Calculated properties

hexacoordinate site on the (01$\bar{1}$2) face of GaF$_{3}$, reaction GaBr* + F* + HBr(g) → GaBr2* + HF(g) at a top Ga atom (originally bonded to 6 F), 2.01 nm^2 surface supercell | rev-vdW-DF2//r²SCAN+rVV10 (remark: not checked against measurements; a state may be metastable) | reaction energy of ligand uptake -0.04 eV
GaN(0001) with 75 % F coverage relative to top-layer Ga, reaction Ga* + F* + H2(g) → GaH* + HF(g) at a top Ga atom (originally bonded to 3 N and 3 F), 1.40 nm^2 surface supercell | RPBE//r²SCAN+rVV10 (remark: not checked against measurements; the polar slab has an unscreened field) | reaction energy of ligand uptake 0.62 eV
NiO(100) at zero adsorbate coverage, reaction NiCl2(CO)* + CO(g) → NiCl2(CO)2* at a top Ni atom (originally bonded to 5 O), 1.38 nm^2 surface supercell | r²SCAN+rVV10 (remark: not checked against measurements; a state may be metastable; another spin state is close in energy; electrons also move or pair) | reaction energy of ligand uptake -0.56 eV
CuCl(110) surface, reaction Cu* + Cl* + HNMe2(g) → Cu(NMe2)* + HCl(g) at a top Cu atom (originally bonded to 3 Cl), 1.60 nm^2 surface supercell | r²SCAN+rVV10 (remark: not checked against measurements; the whole slab distorted, so it may not be the real surface) | reaction energy of ligand uptake 0.88 eV
bare α-Fe2O3(01-12), reaction Fe(hfac)* + Hhfac(g) → Fe(hfac)2* + H* (on O) at a top Fe atom (originally bonded to 5 O), 1.35 nm² cell | HSE06-D3(BJ)//r²SCAN+rVV10 (remark: not checked against measurements; a state may be metastable; crowded by its periodic images) | reaction energy of ligand uptake -0.94 eV
MnCl$_{2}$(10$\bar{1}$4) surface, reaction Mn* + dmpe(g) → Mn(dmpe)* (dmpe = 1,2-bis(dimethylphosphino)ethane) at a top Mn atom (originally bonded to 5 Cl), 1.58 nm^2 surface supercell | RPBE//r²SCAN+rVV10 (remark: not checked against measurements) | reaction energy of ligand uptake -0.71 eV
fluorinated monoclinic ZrO$_{2}$($\bar{1}$11) surface at a F coverage of 18.0 nm⁻², reaction Zr(Me2amd)* + F* + H(Me2amd)(g) → Zr(Me2amd)2* + HF(g) (Me2amd = N,N'-dimethylacetamidinate) at a top Zr atom (originally bonded to 6 F; already out on the surface, 6.4 Å from its lattice site), 1.33 nm² cell of a rebuilt version of the surface | RPBE//r²SCAN+rVV10 (remark: not checked against measurements; includes a rearrangement of the surface; the last uptake includes an O atom's return to its site; the surface has many rebuilt forms, and lower ones may exist; the surface is metastable, as it has a lower form) | reaction energy of ligand uptake 0.44 eV
a-SiO$_{2}$, 1.4 free OH per square nanometre, reaction Si(CH3COO)3* + CH3COOH(g) → Si(CH3COO)4* + H* (on O) at a top Si atom (originally bonded to 4 O), 1.45 nm^2 surface supercell | RPBE//r²SCAN+rVV10 (remark: not checked against measurements; a state may be metastable; another Si also takes a fifth neighbour, which the equation doesn't show; one patch of a glass that a learned potential made; the site is in a strained three-membered ring; the surface is metastable, as it has a lower form) | reaction energy of ligand uptake -0.19 eV
SrF2(111), reaction Sr(C2H5)* + F* + Zn(C2H5)2(g) → Sr(C2H5)2* + ZnF(C2H5)(g) at a top Sr atom (originally bonded to 7 F), 1.29 nm² cell | ωB97M-V//r²SCAN+rVV10 (remark: not checked against measurements) | reaction energy of ligand uptake 1.97 eV
adatom on Fe(110), reaction Fe(CH3COO)* + CH3COOH(g) → Fe(CH3COO)2* + 0.5 H2(g) at the added Fe atom (originally bonded to 4 Fe), 1.44 nm^2 surface supercell | rev-vdW-DF2//r²SCAN+rVV10 (remark: not checked against measurements; a state may be metastable) | reaction energy of ligand uptake -1.66 eV
5-fold site on the ScF$_{3}$(100) surface, reaction Sc(dmae)* + F* + Hdmae(g) → Sc(dmae)2* + HF(g) (dmae = 2-dimethylaminoethoxide) at a top Sc atom (originally bonded to 5 F), 1.62 nm^2 surface supercell | rev-vdW-DF2//r²SCAN+rVV10 (remark: not checked against measurements; a state may be metastable; includes a rearrangement of the surface) | reaction energy of ligand uptake -0.31 eV
β-PbF2(111), reaction Pb* + F* + SiI4(g) → PbI* + SiFI3(g) at a top Pb atom (originally bonded to 7 F), 1.35 nm² cell | rev-vdW-DF2//r²SCAN+rVV10 (remark: not checked against measurements; may include a rearrangement of the surface) | reaction energy of ligand uptake -0.67 eV